| compound | case | method | remark | harmonic ΔG$_{ads}$ at 200 °C, 10 Pa [eV] | harmonic ΔG$_{ads}$ at 300 °C, 10 Pa [eV] | harmonic ΔG$_{ads}$ at 400 °C, 10 Pa [eV] |
|---|---|---|---|---|---|---|
| CH$_3$CH(CH$_3$)CH$_3$ on the Al/Cu-terminated (101) facet of the θ phase of CuAl$_2$ | - | r²SCAN+rVV10//rev-vdW-DF2 | the same calculation in rev-vdW-DF2 missed its lab check on binding energies | 0.74 | 0.95 | 1.16 |
| AlH$_2$(CH$_2$CHCH$_2$) on the Al-terminated (100) surface of NiAl | - | RPBE//rev-vdW-DF2 | the same calculation in rev-vdW-DF2 missed its lab check on binding energies; some starts fell apart, so it may be short-lived | -0.87 | -0.57 | -0.26 |
| CH$_2$NH adsorbate on D0₂₃-type ZrAl$_3$(110), Al termination | - | RPBE//rev-vdW-DF2 | the same calculation in rev-vdW-DF2 missed its lab check on binding energies | 0.26 | 0.53 | 0.80 |
| AlCl3(ads) on Ni2Al3(10-11) with Al termination | - | optB88-vdW//rev-vdW-DF2 | the same calculation in rev-vdW-DF2 missed its lab check on binding energies | -1.40 | -1.15 | -0.91 |
| Ru(acac)3 adsorbed on Al/Ru-terminated RuAl(110) | acac: acetylacetonate | optB88-vdW//rev-vdW-DF2 | the same calculation in rev-vdW-DF2 missed its lab check on binding energies | -2.26 | -1.88 | -1.50 |